According to r2SCAN, TiMnCo2Ir2In2 in P-4m2 has a net magnetization of 0.7 μ_B/atom. At the r2SCAN+rVV10 level, Rb3Sc2TiTe6 in C2/m shows a net magnetization of 0.0 μ_B/atom. At the r2SCAN level, MnNi12Cu3 in P4/mmm shows a net magnetization of 0.7 μ_B/atom. At the r2SCAN+U level, ZnVF5 in P2_1/c shows a net magnetization of 0.3 μ_B/atom.